Within r2SCAN, cleavage fracture on (101̄1) planes in silicon nitride (space group P6₃/m, no. 176) (β-Si₃N₄ type) (remark: this method missed its lab check; may depend on the slab's thickness; leaves out plastic flow and lattice trapping) is found to have a minimum Griffith mode-I fracture toughness over crack-front directions of 1.54 MPa m^0.5 and a highest mode-I Griffith critical stress intensity KG among all crack-front directions of 1.60 MPa m^0.5.
Al(CH3)I2 adsorbed on Al-terminated Al3Ta(110) was studied in rev-vdW-DF2, where its vibrational zero-point energy change accompanying adsorption equals 0.01 eV, its net adsorbate charge (Bader partitioning of the electron density) equals -0.81 e, its work function change upon adsorption at one adsorbate per 1.4 nm² equals 0.35 eV and its highest harmonic wavenumber of the adsorbate equals 3001 1/cm.
Within RPBE, the impurity-diffusion jump of one tantalum atom into a neighboring niobium vacancy in niobium (space group Im3̄m, no. 229) (migration path of 2.86 Å, initial-to-final site vector (0.5, 0.5, 0.5) in crystal coordinates) (remark: not checked against measurements) is found to have a migration barrier of 0.74 eV.
A surface Si atom (bonded to 3 Co and 2 Si, and to Zn of the adsorbate; level with the adsorbate-free surface's top heavy atom; one of 3 alike) beside reacted ZnEt2 (split into C2H5Zn (on Co and Si) and C2H5 (on Si)) on uncovered (111) face of CoSi₂ with a terminal silicon–cobalt–silicon trilayer (adsorbate coverage of 0.91 per nm²) was studied in RPBE ΔSCF on r²SCAN+rVV10 geometries (remark: its lab check passed, but had no case like this; other products may be lower), where its binding energy Eb of the silicon 2p3/2 level with respect to the Fermi energy after calibration to one experimental line equals 98.77 eV and its ΔBE(Si 2p3/2) vs. the substrate peak equals -0.73 eV.
Within harmonic transition-state theory on rev-vdW-DF2, the reaction Ir(CH2CHCHCH2)(Cp)* → Ir(CH2CHCHCH2)* + (Cp)* on Ir(211) (remark: this method missed its lab check on barriers; the saddle has no imaginary mode on a rigid slab; the barrier may be far too high, as the path may not begin at the reactant's lowest pose; DFT didn't follow the whole path) is found to have a log10(k1/s⁻¹), forward step, T = 200 °C of 3.8, a log10(k1/s⁻¹), forward step, T = 300 °C of 5.4, a log10(k1/s⁻¹), forward step, T = 400 °C of 6.5, a log10 of the reverse reaction rate per site in s⁻¹ at unit coverages and 300 °C of -10.8 and a log10 of the reaction probability per gas-surface collision at 300 °C of 0.0.
A Zn atom (bonded to 4 O at 1.89 to 2.01 Å) in amorphous In-Ga-Zn oxide (In:Ga:Zn = 1:1:2) (defect-free, quenched sample 3) was studied in r²SCAN with semicore states (remark: such values missed their lab check; a learned potential made the glass), where its C_Q (e²qQ/h) of ⁶⁷Zn equals 19.1 MHz.
Within r²SCAN with spin–orbit coupling + Boltzmann transport with a constant relaxation time, the yttrium bismuth oxide Y₂BiO₂ (space group I4/mmm, no. 139) (geometry optimized at the r²SCAN level) (remark: the same calculation in r2SCAN missed its lab check on Hall coefficients for a constant mean free path; may not be converged; so anisotropic that a polycrystal's value can lie far from the mean; numerically unsure, as it hardly conducts in one direction) is found to have a low-field ordinary Hall constant at 295 K for a field applied along the a direction (positive if hole-like) of 7.12 ×10⁻¹⁰ m³/C, a normal Hall coefficient at 295 K in a weak magnetic field parallel to c (negative for n-type conduction) of -1.50 ×10⁻¹⁰ m³/C and an ordinary RH at 295 K (low-field limit, directional average, negative if electron-like) of 4.25 ×10⁻¹⁰ m³/C.
Within r²SCAN-D4//ωB97X-D3(BJ), gaseous FeCl(CO)2 (name: dicarbonylchloroiron) (remark: a ground state's spin is unsure) is found to have a change in electronic energy from quartet to doublet of -0.06 eV.
The reaction Zr* + 4 F* + 4 SiCl4(g) → Zr vacancy + ZrCl4(g) + 4 SiFCl3(g) at a top Zr atom (originally bonded to 6 F) on β-ZrF₄ (100) surface (cell area 1.54 nm²) was studied in ωB97M-V//r²SCAN+rVV10 (remark: r2SCAN+rVV10 missed its lab check on which materials etch), where its overall reaction energy per removed atom equals 2.28 eV.
Within HSE06 on r²SCAN+rVV10 geometries, non-polar orthorhombic (Pbcn) HfO₂ with Si on 3.12% of the cation sites and uncompensated vacancies on 3.12% of the O sites (zero pressure, one Hf₃₁SiO₆₂ SQS) (remark: not checked against measurements) is found to have a highest occupied level relative to that of the polar Pca2_1 phase, aligned at the anions of -0.24 eV and an E_CBM − E_CBM(polar Pca21 phase), aligned at the anions of -0.34 eV.
Within PBEsol on rescaled r²SCAN geometries, a free-standing 0.57 nm thick (110) film of CuAl2 (space group I4/mcm) (5 atomic layers, both faces Al-terminated and cut 1.35 Å above the next Al layer, 300 K, current along [1-1-1]) (remark: not checked against measurements) is found to have a ballistic Landauer conductance per width of 8.17 G₀/nm, a ballistic conductance per unit area of 1.12 ×10¹⁵ S/m², a specific ballistic conductance (G/A) divided by its bulk value of 1.14 and a conductivity ratio σ/σ_bulk assuming equal, constant relaxation times of 0.799.
the reaction NbI2* + H* → NbI* + HI* on Si-terminated NbSi2(10-12) was studied in r²SCAN+rVV10//rev-vdW-DF2 (remark: this method puts whole depositions too far uphill; the surface itself rearranges), where its reaction energy relative to isolated adsorbed species, without coadsorbate interactions equals 1.97 eV.